First-principles data

wurtzite AlN with Zn on 25% of the cation sites and Ti on 25% of the cation sites, stress-free, one quasi-random Al24Zn12Ti12N48 cell, single domain; r2SCAN meta-GGA (remark: not checked against measurements); 33 component of the piezoelectric stress tensor e: 1.50 C/m2; 31 component of the piezoelectric stress tensor e: -0.45 C/m2; 15 component of the piezoelectric stress tensor e: -0.19 C/m2; piezoelectric stress constant e31,f of a clamped thin film: -1.14 C/m2
polar Pca2₁ phase of Hf0.5Zr0.5O2 with 18.8 cat.% Al and compensating vacancies on 4.69% of O sites, fully relaxed (zero stress), one Hf13Zr13Al6O61 SQS realization, single ferroelectric domain, Voigt axes 1 ∥ long lattice vector and 3 ∥ P counted from fluorite; r2SCAN meta-GGA (remark: not checked against measurements); 33 component of the piezoelectric stress tensor e: -1.57 C/m2; 31 component of the piezoelectric stress tensor e: -1.18 C/m2; 32 component of the piezoelectric stress tensor e: -1.13 C/m2; 15 component of the piezoelectric stress tensor e: -0.07 C/m2; 24 component of the piezoelectric stress tensor e: 0.47 C/m2
indium-doped wurtzite AlN (25% of cation sites) with dopants only in alternate basal planes, monodomain state, Al36In12N48 cell at its equilibrium lattice parameters; DFT (PBEsol) (remark: not checked against measurements); 33 component of the piezoelectric stress tensor e: 1.21 C/m2; 31 component of the piezoelectric stress tensor e: -0.57 C/m2; 15 component of the piezoelectric stress tensor e: -0.40 C/m2; piezoelectric stress constant e31,f of a clamped thin film: -0.93 C/m2
wurtzite AlN alloyed with Yb at 16.7% of the cation sites, fully relaxed, single Al40Yb8N48 SQS, single domain; r2SCAN meta-GGA (remark: not checked against measurements); 33 component of the piezoelectric stress tensor e: 1.81 C/m2; 31 component of the piezoelectric stress tensor e: -0.69 C/m2; 15 component of the piezoelectric stress tensor e: -0.32 C/m2; piezoelectric stress constant e31,f of a clamped thin film: -1.44 C/m2
polar orthorhombic (Pca21) Hf0.5Zr0.5O2 with S on 6.25% of the anion sites, fully relaxed (zero stress), one Hf16Zr16O60S4 SQS realization, single ferroelectric domain, Voigt axes 1 ∥ long lattice vector and 3 ∥ P counted from fluorite; DFT-LDA (remark: not checked against measurements); 33 component of the piezoelectric stress tensor e: -2.03 C/m2; 31 component of the piezoelectric stress tensor e: -0.75 C/m2; 32 component of the piezoelectric stress tensor e: -1.35 C/m2; 15 component of the piezoelectric stress tensor e: -0.03 C/m2; 24 component of the piezoelectric stress tensor e: 0.73 C/m2
polar orthorhombic (Pca21) ZrO2 with Te on 6.25% of the cation sites, fully relaxed (zero stress), one Zr30Te2O64 SQS realization, single ferroelectric domain, Voigt axes 1 ∥ long lattice vector and 3 ∥ P counted from fluorite; DFT (PBEsol) (remark: not checked against measurements); 33 component of the piezoelectric stress tensor e: -1.17 C/m2; 31 component of the piezoelectric stress tensor e: -1.56 C/m2; 32 component of the piezoelectric stress tensor e: -1.51 C/m2; 15 component of the piezoelectric stress tensor e: -0.28 C/m2; 24 component of the piezoelectric stress tensor e: 0.72 C/m2
wz-GaN:Be,Hf with 12.5% Be and 12.5% Hf as percentages of all cation sites, fully relaxed, single Ga36Be6Hf6N48 SQS, single domain; r2SCAN+rVV10 (remark: not checked against measurements); 33 component of the piezoelectric stress tensor e: 1.77 C/m2; 31 component of the piezoelectric stress tensor e: -0.58 C/m2; 15 component of the piezoelectric stress tensor e: -0.23 C/m2; piezoelectric stress constant e31,f of a clamped thin film: -1.30 C/m2
polar Pca2₁ phase of Hf0.5Zr0.5O2 with 3.12 cat.% Ca and compensating vacancies on 1.56% of O sites, Zr16Hf15CaO63 SQS (one configuration), (001) film, in-plane strain +1% biaxial, single domain, long axis labelled 1, polarization axis labelled 3 with its sense taken from the fluorite parent; DFT (PBEsol) (remark: not checked against measurements); 33 component of the piezoelectric stress tensor e: -1.58 C/m2; 31 component of the piezoelectric stress tensor e: -1.80 C/m2; 32 component of the piezoelectric stress tensor e: -1.62 C/m2; 15 component of the piezoelectric stress tensor e: -0.34 C/m2; 24 component of the piezoelectric stress tensor e: 0.60 C/m2
wurtzite GaN alloyed with La at 4.17% of the cation sites, fully relaxed, single Ga46La2N48 SQS, single domain; r2SCAN meta-GGA (remark: not checked against measurements); 33 component of the piezoelectric stress tensor e: 0.78 C/m2; 31 component of the piezoelectric stress tensor e: -0.42 C/m2; 15 component of the piezoelectric stress tensor e: -0.34 C/m2; piezoelectric stress constant e31,f of a clamped thin film: -0.64 C/m2
wurtzite Al0.67Sc0.33N with Y on 8.33% of the cation sites, (0001) film at +2% biaxial strain, one quasi-random Al28Sc16Y4N48 cell, single domain; r2SCAN meta-GGA (remark: not checked against measurements); 33 component of the piezoelectric stress tensor e: 3.20 C/m2; 31 component of the piezoelectric stress tensor e: -0.70 C/m2; 15 component of the piezoelectric stress tensor e: -0.13 C/m2; piezoelectric stress constant e31,f of a clamped thin film: -3.26 C/m2
polar orthorhombic (Pca21) ZrO2 with Ga on 6.25% of the cation sites and compensating vacancies on 1.56% of the O sites, (001) film at +1% biaxial strain, one quasi-random Zr30Ga2O63 cell, single domain, axis 1 the long one and 3 along the polarization as counted from fluorite; DFT (PBEsol) (remark: not checked against measurements); 33 component of the piezoelectric stress tensor e: -1.54 C/m2; 31 component of the piezoelectric stress tensor e: -1.77 C/m2; 32 component of the piezoelectric stress tensor e: -1.87 C/m2; 15 component of the piezoelectric stress tensor e: -0.34 C/m2; 24 component of the piezoelectric stress tensor e: 0.94 C/m2
polar orthorhombic (Pca21) HfO2 with Ti on 6.25% of the cation sites, Hf30Ti2O64 SQS (one configuration), (111) film, in-plane strain -2% biaxial, single domain, long axis labelled 1, polarization axis labelled 3 with its sense taken from the fluorite parent; r2SCAN+rVV10 (remark: not checked against measurements); 33 component of the piezoelectric stress tensor e: -1.75 C/m2; 31 component of the piezoelectric stress tensor e: -1.40 C/m2; 32 component of the piezoelectric stress tensor e: -1.66 C/m2; 15 component of the piezoelectric stress tensor e: -0.20 C/m2; 24 component of the piezoelectric stress tensor e: 0.75 C/m2
polar orthorhombic (Pca21) HfO2 with Ti on 12.5% of the cation sites, Hf28Ti4O64 SQS (one configuration), (111) film, in-plane strain -2% biaxial, single domain, long axis labelled 1, polarization axis labelled 3 with its sense taken from the fluorite parent; r2SCAN meta-GGA (remark: not checked against measurements); 33 component of the piezoelectric stress tensor e: -1.67 C/m2; 31 component of the piezoelectric stress tensor e: -2.14 C/m2; 32 component of the piezoelectric stress tensor e: -1.87 C/m2; 15 component of the piezoelectric stress tensor e: -0.36 C/m2; 24 component of the piezoelectric stress tensor e: 0.81 C/m2
polar orthorhombic (Pca21) HfO2 with Co on 9.38% of the cation sites and compensating vacancies on 4.69% of the O sites, stress-free, one quasi-random Hf29Co3O61 cell, single domain, axis 1 the long one and 3 along the polarization as counted from fluorite; HSE06 hybrid DFT (remark: not checked against measurements); 33 component of the piezoelectric stress tensor e: -0.80 C/m2; 31 component of the piezoelectric stress tensor e: -0.42 C/m2; 32 component of the piezoelectric stress tensor e: -0.89 C/m2; 15 component of the piezoelectric stress tensor e: 0.12 C/m2; 24 component of the piezoelectric stress tensor e: 0.75 C/m2
wurtzite AlN:Mg,Zr (12.5 cation% Mg, 12.5 cation% Zr, dopants filling adjacent basal cation planes sequentially), monodomain state, Al36Mg6Zr6N48 cell at its equilibrium lattice parameters; r2SCAN meta-GGA (remark: not checked against measurements); 33 component of the piezoelectric stress tensor e: 1.27 C/m2; 31 component of the piezoelectric stress tensor e: -0.46 C/m2; 15 component of the piezoelectric stress tensor e: -0.46 C/m2; piezoelectric stress constant e31,f of a clamped thin film: -0.90 C/m2
wz-AlN:Zn,Zr with 16.7% Zn and 16.7% Zr as percentages of all cation sites, (0001) film, +1% epitaxial strain, one Al32Zn8Zr8N48 SQS supercell, single-domain state; r2SCAN+rVV10 (remark: not checked against measurements); 33 component of the piezoelectric stress tensor e: 2.37 C/m2; 31 component of the piezoelectric stress tensor e: -0.62 C/m2; 15 component of the piezoelectric stress tensor e: -0.25 C/m2; piezoelectric stress constant e31,f of a clamped thin film: -1.80 C/m2
polar orthorhombic (Pca21) Hf0.5Zr0.5O2 with Ca on 6.25% of the cation sites and compensating vacancies on 3.12% of the O sites, (001) film at -2% biaxial strain, one quasi-random Hf15Zr15Ca2O62 cell, single domain, axis 1 the long one and 3 along the polarization as counted from fluorite; DFT (PBEsol) (remark: not checked against measurements); 33 component of the piezoelectric stress tensor e: -0.57 C/m2; 31 component of the piezoelectric stress tensor e: 0.02 C/m2; 32 component of the piezoelectric stress tensor e: -1.65 C/m2; 15 component of the piezoelectric stress tensor e: 0.09 C/m2; 24 component of the piezoelectric stress tensor e: 0.76 C/m2
wurtzite GaN with B on 4.17% of the cation sites, (0001) film at -3% biaxial strain, one quasi-random Ga46B2N48 cell, single domain; DFT (PBEsol) (remark: not checked against measurements); 33 component of the piezoelectric stress tensor e: 0.39 C/m2; 31 component of the piezoelectric stress tensor e: -0.71 C/m2; 15 component of the piezoelectric stress tensor e: -0.44 C/m2; piezoelectric stress constant e31,f of a clamped thin film: -0.80 C/m2
polar orthorhombic (Pca21) HfO2 with Sc on 6.25% of the cation sites and compensating vacancies on 1.56% of the O sites, (111) film at -2% biaxial strain, one quasi-random Hf30Sc2O63 cell, single domain, axis 1 the long one and 3 along the polarization as counted from fluorite; r2SCAN+rVV10 (remark: not checked against measurements); 33 component of the piezoelectric stress tensor e: -1.52 C/m2; 31 component of the piezoelectric stress tensor e: -0.95 C/m2; 32 component of the piezoelectric stress tensor e: -1.40 C/m2; 15 component of the piezoelectric stress tensor e: -0.10 C/m2; 24 component of the piezoelectric stress tensor e: 0.66 C/m2
layered Y-doped Pca2₁ ZrO2, Y on 12.5% of cation sites filling adjacent cation planes ⊥ b in turn, with compensating vacancies on 3.12% of O sites, zero external stress, Zr28Y4O62 periodic cell, one domain, index 1 for the long axis and 3 for the polar axis, pointing along P relative to fluorite; DFT-LDA (remark: not checked against measurements; the polar phase is strongly distorted; functionals disagree widely); 33 component of the piezoelectric stress tensor e: 1.37 C/m2
wurtzite AlN with Mg on 8.33% of the cation sites and Ti on 8.33% of the cation sites, (0001) film at -2% biaxial strain, one quasi-random Al40Mg4Ti4N48 cell, single domain; DFT (PBEsol) (remark: not checked against measurements); 33 component of the piezoelectric stress tensor e: 1.45 C/m2; 31 component of the piezoelectric stress tensor e: -0.74 C/m2; 15 component of the piezoelectric stress tensor e: -0.43 C/m2; piezoelectric stress constant e31,f of a clamped thin film: -1.24 C/m2
cation-codoped polar orthorhombic HfO2 containing Lu (3.12% of cation sites) and Ta (3.12% of cation sites), fully relaxed (zero stress), one Hf30LuTaO64 SQS realization, single ferroelectric domain, Voigt axes 1 ∥ long lattice vector and 3 ∥ P counted from fluorite; DFT-LDA (remark: not checked against measurements); 33 component of the piezoelectric stress tensor e: -1.46 C/m2; 31 component of the piezoelectric stress tensor e: -1.31 C/m2; 32 component of the piezoelectric stress tensor e: -1.35 C/m2; 15 component of the piezoelectric stress tensor e: -0.16 C/m2; 24 component of the piezoelectric stress tensor e: 0.72 C/m2
polar orthorhombic (Pca21) Hf0.5Zr0.5O2 with Yb on 18.8% of the cation sites and compensating vacancies on 4.69% of the O sites, stress-free, one quasi-random Hf13Zr13Yb6O61 cell, single domain, axis 1 the long one and 3 along the polarization as counted from fluorite; DFT-LDA (remark: not checked against measurements; the polar phase is strongly distorted); 33 component of the piezoelectric stress tensor e: -0.44 C/m2; 31 component of the piezoelectric stress tensor e: 1.44 C/m2; 32 component of the piezoelectric stress tensor e: -0.56 C/m2; 15 component of the piezoelectric stress tensor e: 0.33 C/m2; 24 component of the piezoelectric stress tensor e: 0.97 C/m2
polar orthorhombic (Pca21) HfO2 with Ta on 12.5% of the cation sites and compensating vacancies on 3.12% of the cation sites, stress-free, one quasi-random Hf27Ta4O64 cell, single domain, axis 1 the long one and 3 along the polarization as counted from fluorite; r2SCAN+rVV10 (remark: not checked against measurements); 33 component of the piezoelectric stress tensor e: -1.58 C/m2; 31 component of the piezoelectric stress tensor e: -1.98 C/m2; 32 component of the piezoelectric stress tensor e: -1.87 C/m2; 15 component of the piezoelectric stress tensor e: -0.21 C/m2; 24 component of the piezoelectric stress tensor e: 0.48 C/m2